Calculations on cubic CsBaP (F-43m, #216) with DFT-LDA yield an electron effective mass of 0.26 electron masses.

With r²SCAN+D3(BJ), we obtain for HfZr2S3Se3 (Cm) (remark: doubtful) an electron effective mass of 0.62 electron masses.

With r²SCAN, we obtain for monoclinic Sr5N2Se2 (C2/m, #12) (+3% biaxial strain parallel to (001)) an electron effective mass of 0.27 electron masses.

Calculations on Pb3HfTi2O9 (Pm) with revTPSS (remark: doubtful) yield an electron effective mass of 1.02 electron masses.

Calculations on LiAgB2S4 (I-4) (+3.38% shear strain between [110] and [001]) with r²SCAN yield an electron effective mass of 0.44 electron masses.

Calculations on K2PdHg2Cl8 (C2/m) with DFT-LDA (remark: doubtful: it relaxed to a cell whose proportions differ from the given one's by over 8%) yield an electron effective mass of 1.70 electron masses.

With r²SCAN, we obtain for tetragonal Rb2MgF2I2 (I4/mmm, #139) an electron effective mass of 0.40 electron masses.

Calculations on tetragonal InGa2AlSb4 (I-4, #82) with GGA-PBEsol (remark: doubtful: the gap is so narrow that the bands may be inverted) yield an electron effective mass of 0.02 electron masses.

Calculations on BeO (P42/mnm) (+3% biaxial strain in the (100) plane, other dimensions held) with HSE yield an electron effective mass of 0.54 electron masses.

With HSE06+D3, we obtain for orthorhombic CCl2F2 (Fdd2, #43) an electron effective mass of 2.83 electron masses.

With GAM, we obtain for orthorhombic Cs2AuBi (Cmcm, #63) ((100)-plane biaxial strain: +3%, cell clamped out of plane) an electron effective mass of 0.19 electron masses.

With GGA-PBEsol, we obtain for tetragonal ZnSeO4 (I41/a, #88) (remark: doubtful: it relaxed to a cell whose proportions differ from the given one's by over 8%) an electron effective mass of 0.39 electron masses.

Calculations on Cs2NbO3F (I4mm) (on the lattice of Rb2NbO3F) with GGA-PBEsol (remark: doubtful) yield an electron effective mass of 0.42 electron masses.

Calculations on triclinic Li4Tl2Al2Se3S5 (P1, #1) with GGA-PBEsol yield an electron effective mass of 0.32 electron masses.

Calculations on monoclinic CdHg3Mg4S2Se6 (Cm, #8) (uniaxially strained by +1% along [010]) with GGA-PBEsol (remark: doubtful: the gap is so narrow that the bands may be inverted) yield an electron effective mass of 0.06 electron masses.

With GGA-PBEsol, we obtain for monoclinic Y2SnTe4 (Cm, #8) (P = 0.5 GPa) an electron effective mass of 0.29 electron masses.

Calculations on Na2UO4 (Pbam) with DFT-LDA (remark: doubtful) yield an electron effective mass of 7.84 electron masses.

Calculations on monoclinic BaAg2SiS3Se (P21, #4) with vdW-DF-C09 yield an electron effective mass of 0.20 electron masses.

With DFT-LDA, we obtain for monoclinic C2N2O6S2 (C2/c, #15) (P = 3 GPa) an electron effective mass of 3.08 electron masses.

With LMBJ, we obtain for monoclinic BaHfSb2O8 (C2/m, #12) (-1.5% biaxial strain parallel to (001)) an electron effective mass of 0.69 electron masses.

Calculations on monoclinic Na2CN2 (C2/m, #12) (+2% biaxial strain parallel to (001)) with GGA-PBEsol yield an electron effective mass of 0.74 electron masses.

Calculations on orthorhombic Nb3VO8F4 (Pmm2, #25) (cell parameters taken from TaNb3O8F4) with r²SCAN (remark: doubtful) yield an electron effective mass of 1.38 electron masses.

Calculations on monoclinic C6H10Se6 (C2, #5) (P = 6 GPa) with rVV10 yield an electron effective mass of 1.09 electron masses.

Calculations on monoclinic Cs2CdSbH (P21/m, #11) (cell parameters taken from Cs2CdAsH) with GGA-PBEsol yield an electron effective mass of 0.52 electron masses.

Calculations on hexagonal BiF3 (P63/mmc, #194) with GGA-PBEsol (remark: doubtful) yield an electron effective mass of 1.92 electron masses.

Calculations on tetragonal SnGe4Se3Te2 (I4mm, #107) (-2% biaxial strain parallel to (110)) with r²SCAN (remark: doubtful: the gap is so narrow that the bands may be inverted) yield an electron effective mass of 0.14 electron masses.

Calculations on monoclinic CaN6 (P21/m, #11) with r²SCAN yield an electron effective mass of 1.93 electron masses.

Calculations on HfZrO4 (Pm) with TASK yield an electron effective mass of 1.23 electron masses.

With rev-vdW-DF2, we obtain for Ge6HfSe8 (R-3) an electron effective mass of 0.41 electron masses.

Calculations on trigonal BeZn2Se2Te (P3m1, #156) with PBEsol+SOC yield an electron effective mass of 0.12 electron masses.

With GGA-PBEsol, we obtain for trigonal ScBN2 (P3m1, #156) (remark: doubtful) an electron effective mass of 0.94 electron masses.

Experimentally, ZnS (hexagonal (C6v)) has an electron mass of 0.28 m_e (single crystal). With GGA-PBEsol, we obtain for 9R-ZnS an electron effective mass of 0.17 electron masses.